Computed values

[r2SCAN] Ba3Au2Zn2As4 (P-3m1), Cd substituting for Au, 1 in 6 (remark: doubtful): net spin moment of the cell = 0.334 μB, largest spin moment on one atom = 0.016 μB
[r2SCAN] As₄Ga₄InN (#8), neutral gallium vacancy (VGa) (site 3 of 4), periodic cell with 30 atoms (remark: doubtful: the moment doesn't fit the electron count, so bands are partly filled on this k-mesh): net spin moment of the cell = 0.736 μB, largest spin moment on one atom = 0.092 μB
[r2SCAN] pyrite-type platinum pernitride, sodium on the platinum site (NaPt), site fraction 1/8 (remark: doubtful: the moment doesn't fit the electron count, so bands are partly filled on this k-mesh): net spin moment of the cell = 0.655 μB, largest spin moment on one atom = 0.048 μB
[PBEsol] Sr3GeO (Pnma), Se substituting for Ge, 1 in 8 (remark: doubtful): net spin moment of the cell = 0.483 μB, largest spin moment on one atom = 0.011 μB
[HSE12s] Ba₃Bi₂FeO₉ (#164), neutral oxygen vacancy (VO) (next to 2 Bi), periodic cell with 30 atoms: net spin moment of the cell = 8.444 μB, largest spin moment on one atom = 4.187 μB
[r2SCAN+rVV10] AlGa₇P₈ (#6), neutral gallium vacancy (VGa) (site 1 of 5), periodic cell with 32 atoms (remark: doubtful: the moment doesn't fit the electron count, so bands are partly filled on this k-mesh): net spin moment of the cell = 2.852 μB, largest spin moment on one atom = 0.377 μB
[OFR2] reidite (ZrSiO4) (I41/a), Cu substituting for Si, 1 in 4: net spin moment of the cell = 1 μB, largest spin moment on one atom = 0.334 μB
[rVV10] CuAsF5 (C2/c), Cl substituting for F (next to 1 As), 1 in 20 (remark: not the ground state): net spin moment of the cell = 4 μB, largest spin moment on one atom = 0.728 μB
[r2SCAN] AsBa₃P (#65), germanium on the arsenic site (GeAs) (4-fold site), site fraction 1/6: net spin moment of the cell = 1 μB, largest spin moment on one atom = 0.535 μB
[r2SCAN] MnCr2Se4 (P-1), neutral H interstitial, 28-atom cell: net spin moment of the cell = 1 μB, largest spin moment on one atom = 4.176 μB
[rVV10] PuBr₃ (plutonium tribromide) (#63), cadmium on the plutonium site (CdPu), site fraction 1/6: net spin moment of the cell = 24 μB, largest spin moment on one atom = 4.721 μB
[LDA] SrSbO2Cl (Cmcm), neutral Sb vacancy, 30-atom cell: net spin moment of the cell = 0.945 μB, largest spin moment on one atom = 0.059 μB
[PBEsol] CsHgNaTe₂ (#12), neutral sodium vacancy (VNa), periodic cell with 30 atoms (remark: doubtful: the moment doesn't fit the electron count, so bands are partly filled on this k-mesh): net spin moment of the cell = 0.887 μB, largest spin moment on one atom = 0.105 μB
[RS-DDH] hexagonal lanthana (#164), silicon on the oxygen site (SiO) (6-fold site), 5.56% Si doping: net spin moment of the cell = 2 μB, largest spin moment on one atom = 0.494 μB
[PBEsol] K3CuC4N4 (R3c), As substituting for C (2-fold site), 1 in 8: net spin moment of the cell = 1 μB, largest spin moment on one atom = 0.287 μB
[r2SCAN] hexagonal chromium disilicide, lithium on the silicon site (LiSi), site fraction 1/18: net spin moment of the cell = 3 μB, largest spin moment on one atom = 0.711 μB
[r2SCAN] MgO₆Zn₅ (#3), neutral zinc vacancy (VZn) (site 3 of 3), periodic cell with 24 atoms: net spin moment of the cell = 2 μB, largest spin moment on one atom = 0.370 μB
[SOGGA] CaCuO₈W₂ (#2), neutral oxygen vacancy (VO) (site 3 of 4), periodic cell with 36 atoms: net spin moment of the cell = 1.003 μB, largest spin moment on one atom = 0.471 μB
[r2SCAN] LiF (lithium fluoride), neutral lithium vacancy (VLi), periodic cell with 32 atoms: net spin moment of the cell = 1 μB, largest spin moment on one atom = 0.094 μB
[PBEsol] BaInVF6 (P3m1), neutral He interstitial, 27-atom cell: net spin moment of the cell = 6 μB, largest spin moment on one atom = 1.608 μB
[AM05] CdAs₂ (cadmium diarsenide) (#98), bismuth on the cadmium site (BiCd), site fraction 1/8 (remark: doubtful: the moment doesn't fit the electron count, so bands are partly filled on this k-mesh): net spin moment of the cell = 0.588 μB, largest spin moment on one atom = 0.201 μB
[LDA] BeI₄Zn (#23), indium on the zinc site (InZn), site fraction 1/8: net spin moment of the cell = 1.002 μB, largest spin moment on one atom = 0.254 μB
[PBEsol+D3(BJ)] NaGaTe2 (I-42d), Bi substituting for Te, 1 in 16: net spin moment of the cell = 0.999 μB, largest spin moment on one atom = 0.252 μB
[PBEsol] BaClN₃ (#11), carbon on the nitrogen site (CN) (3-fold site), site fraction 1/18 (remark: doubtful: it relaxed to a cell whose proportions differ from the given one's by over 8%): net spin moment of the cell = 1 μB, largest spin moment on one atom = 0.252 μB
[mTASK] FFeO₃Sr₂ (#107), magnesium on the iron site (MgFe), site fraction 1/4: net spin moment of the cell = 4 μB, largest spin moment on one atom = 4.096 μB
[MS0] InNbO₄ (indium niobate) (#13), zinc on the indium site (ZnIn), site fraction 1/4: net spin moment of the cell = 1 μB, largest spin moment on one atom = 0.138 μB
[r2SCAN] BaNiO₃ (barium nickelate) (#186), ruthenium on the nickel site (RuNi), site fraction 1/6: net spin moment of the cell = 2 μB, largest spin moment on one atom = 1.281 μB
[LDA] rock-salt SnSe (Fm-3m), Nb substituting for Sn, 12.5% Nb (remark: doubtful: the moment doesn't fit the electron count, so bands are partly filled on this k-mesh): net spin moment of the cell = 2.641 μB, largest spin moment on one atom = 2.011 μB
[MGGAC] 2H-gallium(II) sulfide, hafnium on the gallium site (HfGa), site fraction 1/16: net spin moment of the cell = 1.038 μB, largest spin moment on one atom = 0.312 μB
[r2SCAN+rVV10] CaF₈HfLi₂ (#82), oxygen on the fluorine site (OF) (next to 1 Hf and 1 Li), site fraction 1/32: net spin moment of the cell = 1 μB, largest spin moment on one atom = 0.823 μB
[DD-RSH-CAM] C₃Ca₂Na₂O₉ (#38), boron on the carbon site (BC) (site 1 of 2), site fraction 1/6: net spin moment of the cell = 1 μB, largest spin moment on one atom = 0.470 μB
[r2SCAN+D3(BJ)-ATM] YAlCO (P63mc), neutral C vacancy, 32-atom cell (remark: doubtful): net spin moment of the cell = 0.125 μB, largest spin moment on one atom = 0.013 μB